DFT results

According to DFT-PBE, BePbCTe (I212121) has a DOS near EF (about ±0.2 eV) of 0.395 states/eV per atom.
At the r2SCAN+rVV10 level, MnZnS2 (Cm) (+0.5% biaxial strain in the (001) plane) shows a largest on-site spin moment of 4.095 μB.
According to DFT (LDA), GaIn2P2As (P3m1) has a cell volume per atom of 23.8 A^3/atom.
According to DFT-PBE, Ni2B (I4/mcm) has a DOS near EF (about ±0.2 eV) of 0.606 states/eV per atom.